Simulation summary

4H-CSi, nitrogen–oxygen complex (N_{i}–O_{i}), 4H polytype, charge 0, spin 1/2, about Cs symmetry, nucleus: C with 4 Si at 1.84 to 1.93 Å, 3.14 Å from the atom with the most spin, mean of 2 alike by r²SCAN on HSE06 geometries (remark: this charge is never the stable one; in a test radical the isotropic part was over 25% off the all-electron value) -> isotropic ¹³C hyperfine coupling constant 30.0 MHz, anisotropic ¹³C HFC A_aniso (A∥ = A_iso + 2A_aniso) 4.50 MHz
C (space group Fd-3m), F on C's site, charge -2, spin 1/2, about Cs symmetry, nucleus: C with 4 C at 1.48 to 1.56 Å, 1.48 Å from the atom with the most spin, mean of 2 alike by r²SCAN on HSE06 geometries (remark: in a test radical the isotropic part was over 25% off the all-electron value) -> isotropic ¹³C hyperfine coupling constant -22.1 MHz, anisotropic ¹³C HFC A_aniso (A∥ = A_iso + 2A_aniso) 1.08 MHz